DFT results

rVV10 run on Mo2S10Ta2W [Cm, No. 8], free-standing 2D crystal, layer count 1 finished: work function = 5.94 eV
DFT (PBEsol) run on BaCaZn [I4mm, No. 107] finished: elastic Debye temperature = 188.0 K
HSE06 hybrid DFT run on Al3As2Sb [Cmcm, No. 63] (remark: doubtful: it includes the strain energy of another functional's geometry) finished: formation energy = -0.21 eV per atom
r2SCAN meta-GGA run on Al6C3N2 [R-3m], Br substituting for N, 1 in 8 finished: lattice constant a = 3.301 Å, lattice constant c = 40.76 Å, change in volume per atom = 4.040 %
r²SCAN+D3(BJ) run on AsCuO2 [P-1, No. 2], free-standing 2D crystal, 2 layers thick finished: mean electron effective mass = 1.53 electron masses
MACE-MPA-0 (machine-learned potential) run on Co7Pd3 [P-6m2, No. 187] finished: elastic constant C44 = 67.06 GPa, Poisson's ratio (Hill average) = 0.306
HSE06 hybrid DFT run on CrF2MnO2 [Cmmm, No. 65] finished: largest spin moment on one atom = 3.496 μB
DFT (PBEsol) run on Cu6Pd5Pt [C2/m, No. 12], Ag dopant on a Cu site (AgCu) (next to 6 Pd and 2 Pt), 1 of 18 replaced finished: density of states within about 0.4 eV of the Fermi level = 1.175 states/eV per atom
DFT (PBEsol) run on InTi2 [I4/mmm, No. 139], Zr dopant on a Ti site (ZrTi), 1 of 18 replaced finished: lattice constant a = 3.326 Å, lattice constant c = 9.856 Å, mean distance from the doped site to its 14 nearest neighbours = 3.076 Å, change in volume per atom = 1.424 %
DFT (PBEsol) run on AcH6Ir [R-3m, No. 166], Zr dopant on an Ac site (ZrAc), 1 of 4 replaced finished: lattice constant a = 4.621 Å, lattice constant c = 11.81 Å, mean distance from the doped site to its 12 nearest neighbours = 2.351 Å, change in volume per atom = -6.565 %
mBEEF run on CdMgS2 [Cm, No. 8] finished: formation energy = -1.20 eV per atom
DFT (PBEsol) run on Mo2S5Se3V2 [Pm, No. 6], Sb dopant on a vanadium site (Sb_V) (next to 1 S and 5 Se), 1 of 4 replaced finished: density of states within about 0.4 eV of the Fermi level = 0.509 states/eV per atom, spin polarisation near the Fermi level = 1.97 %, largest spin moment on one atom = 0.351 μB
r2SCAN meta-GGA run on As2BaCaCd [Cmc2_1, No. 36] finished: mean electron effective mass = 0.34 electron masses
HSE06 hybrid DFT run on SnSi3C2Ge2 [C2], Ga substituting for Si (site 1 of 2), 1 in 18 finished: theoretical widest gap near the Fermi level = 0.688 eV, theoretical gap between filled and empty levels = 0.000 eV
SCAN run on InSbSe3 [Cmc21] (remark: doubtful: it includes the strain energy of another functional's geometry) finished: formation energy = -0.41 eV per atom
HSE06 hybrid DFT run on (001) AgInTi surface [C2/m, No. 12], film 9.6 angstroms in thickness (remark: doubtful: a label or description may not fit the structure that was computed) finished: density of states within about 0.2 eV of the Fermi level = 0.396 states/eV per atom, spin polarisation near the Fermi level = 5.43 %, largest spin moment on one atom = 1.576 μB
BEEF-vdW run on Co2CuTi3 [P-3m1, No. 164] (remark: doubtful: it includes the strain energy of another functional's geometry) finished: formation energy = -0.24 eV per atom
r2SCAN meta-GGA run on RbScCr2O8 [C2/m], F substituting for O (site 1 of 3), 1 in 24 finished: net spin moment of the cell = 1 μB, largest spin moment on one atom = 0.784 μB
r2SCAN meta-GGA run on O6Ta2V [P-31m, No. 162] finished: net magnetic moment = 0.33 μB per atom
HSE06 hybrid DFT run on La3InO6 [Cmc21], S substituting for O (site 4 of 4), 1 in 24 finished: lattice constant a = 9.507 Å, lattice constant b = 12.03 Å, lattice constant c = 5.858 Å, mean distance from the doped site to its nearest neighbour = 2.405 Å, change in volume per atom = 2.397 %
HSE06 hybrid DFT run on As2BaMnO8 [C2/m, No. 12] (remark: not the ground state) finished: net magnetic moment = 0.25 μB per atom
SG4 run on MgMoN2 [P63/mmc], Sn substituting for Mg, 1 in 8 finished: theoretical gap between filled and empty levels = 0.000 eV
PBEsol+SOC run on (001) NpS2 surface [P4/nmm, No. 129], film 7.5 angstroms in thickness finished: surface energy = 0.63 J/m²
DFT (PBEsol) run on C5HfTa4 [I4/mmm, No. 139] finished: formation energy = -0.75 eV per atom